Crystal	Case	Method	Remark	Energy change on moving the solute from a substitutional site in bulk RhAl to the most stable segregation site [eV]
Cl→Al substitution (Cl in place of Al) at the Σ3 (112)[1-10] symmetric tilt GB in CsCl-structure RhAl	solute concentration at the boundary of 1 atom/0.87 nm²	RPBE	not checked against measurements	-0.64